When the etch step (*O)2SiF(OH) + H2O(g) → (*O)SiF(OH)2 + *OH (H2O breaking the Si-O back bond) on a-SiO₂ with 4.1 OH/nm² (bonded neighbors of one Si in the initial state: F (1.59 Å), O (1.59 Å), O (1.61 Å), O (1.63 Å), lateral cell area 1.45 nm²) is calculated with RPBE//r2SCAN+rVV10 (remark: not checked against measurements; one patch of a glass that a learned potential made; one site of one small amorphous model; the reference surface relaxed to a lower form; the surface is metastable, as it has a lower form), the adsorption energy before reaction (negative if bound) is -0.29 eV, the reaction energy (from the separated reactants to the product) is 0.37 eV and the reaction energy (from the separated reactants to the product, at the best site found) is -0.37 eV.
When the etch step (*Ge)(*GeH)2GeH + H2O(g) → (*GeH)2GeH(OH) + *GeH (H2O breaking the Ge-Ge back bond) on Ge(110):H (1 H per top Ge) (1.36 nm² surface cell) is calculated with rev-vdW-DF2//r2SCAN+rVV10 (remark: not checked against measurements), the adsorption energy before reaction (negative if bound) is -0.13 eV and the reaction energy (from the separated reactants to the product) is 0.56 eV.
We ran RPBE//r2SCAN+rVV10 on the etch step (*Ge)(*GeH)(*Si)SiH + Cl2(g) → (*Ge)(*Si)SiHCl + *GeHCl (Cl2 breaking the Si-Ge dimer bond) on Si0.5Ge0.5(100)-(2×1), with one H on each dimer atom (at a site where one Si atom starts bonded to H at 1.49, Si at 2.36, Ge at 2.40, Ge at 2.45 Å, 1.22 nm² cell) (remark: not checked against measurements; one random arrangement of the alloy) and found that its adsorption energy before reaction (negative if bound) is 0.10 eV and its reaction energy (from the separated reactants to the product) is -2.41 eV.
When the reaction Si3H8(g) + H* → SiH3* + Si2H6(g) (exchange with a surface group; the molecule's Si atom gives one of its own H atoms to the leaving group, and takes the surface's) at a surface Si atom on Si(001)-2x1:H containing one C atom in the subsurface position right below the reaction site (2.36 nm² surface cell) is calculated with RPBE//r2SCAN+rVV10 (remark: not checked against measurements), the adsorption energy before reaction (negative if bound) is 0.45 eV, the reaction energy (from the separated reactants to the separated products) is 0.06 eV, the reaction energy (from the separated reactants to the adsorbed products, before desorption) is 0.27 eV and the desorption energy of the gaseous product is -0.21 eV.
When the reaction N-ZrCl3* + NH3 → N-ZrCl2(NH2)* + HCl (co-reactant's ligand exchange; following N-H* + ZrCl4 → N-ZrCl3* + HCl; the grafted Zr is bonded to one N and three NH2 of the surface) on β-Si₃N₄(0001) surface with 6.0 NH₂/nm² and 6.0 NH/nm² (1.50 nm² surface cell) is calculated with rev-vdW-DF2//r2SCAN+rVV10 (remark: not checked against measurements), the adsorption energy before reaction (negative if bound) is -0.47 eV, the reaction energy (from the separated reactants to the separated products) is 1.28 eV, the reaction energy (from the separated reactants to the separated products, at the best site found) is 1.19 eV, the reaction energy (from the separated reactants to the adsorbed products, before desorption) is 0.82 eV and the desorption energy of the gaseous product is 0.46 eV.
When the reaction C2H2(g) → C2H2* (addition to dangling bonds; one C atom bonds to each site) at the two atoms of one dimer (bare Si and bare Si) on otherwise H-passivated Si(001)-2×1 surface (2.36 nm² surface cell) is calculated with HSE06-D3(BJ)//r2SCAN+rVV10 with a ωB97M-V cluster correction (remark: not checked against measurements), the adsorption energy before reaction (negative if bound) is -0.46 eV and the reaction energy (from the separated reactants to the product) is -3.08 eV.
When the ligand transfer O* + BF3 → O-BF2* + F*, which hands F to a top Al atom (originally bonded to 3 O) on clean amorphous Al₂O₃ surface (1.11 nm² surface cell) is calculated with r2SCAN+rVV10 (remark: not checked against measurements; one patch of a glass that a learned potential made), the adsorption energy before reaction (negative if bound) is -1.76 eV and the reaction energy (from the separated reactants to the product) is -2.39 eV.
When the ligand transfer F* + AlCl2(CH3) → Cl* + AlFCl(CH3), which hands Cl to a top Hf atom (originally bonded to 5 F and 1 O) on amorphous HfO₂ with 6.7 F/nm² (1.19 nm² surface cell) is calculated with RPBE//r2SCAN+rVV10 (remark: not checked against measurements; one patch of a glass that a learned potential made; the surface is metastable, as it has a lower form), the adsorption energy before reaction (negative if bound) is -0.86 eV, the reaction energy (from the separated reactants to the separated products) is 0.07 eV, the reaction energy (from the separated reactants to the adsorbed products, before desorption) is -0.83 eV and the desorption energy of the gaseous product is 0.91 eV.
We ran rev-vdW-DF2//r2SCAN+rVV10 on the reaction N2H4 → NHNH2* + H* (dissociative adsorption) on clean Rh(111) (0.99 nm² surface cell) (remark: not checked against measurements; its electronic state is in doubt; r2SCAN+rVV10's magnetism here may be an artefact) and found that its adsorption energy before reaction (negative if bound) is -1.55 eV, its reaction energy (from the separated reactants to the product) is -1.47 eV and its reaction energy (from the separated reactants to the product, at the best site found) is -1.94 eV.
When the ligand transfer Cl* + Al(CH3)3 → CH3* + AlCl(CH3)2, which hands CH3 to a top Zn atom (originally bonded to 4 Cl) on δ-ZnCl₂ (100) slab (1.82 nm² surface cell) is calculated with r2SCAN+rVV10 (remark: not checked against measurements), the adsorption energy before reaction (negative if bound) is -0.49 eV, the reaction energy (from the separated reactants to the separated products) is 0.45 eV, the reaction energy (from the separated reactants to the adsorbed products, before desorption) is -0.14 eV, the desorption energy of the gaseous product is 0.59 eV and the reaction energy (from the separated reactants to the separated products, in the surface's lowest form found) is 0.24 eV.